* the Si adatom on Si-terminated MnP-type RhSi(011), ideal cut, lowest-energy termination: RPBE (remark: not checked against measurements) effective formation energy (against the bulk, stoichiometric crystal at 300 °C) 0.45 eV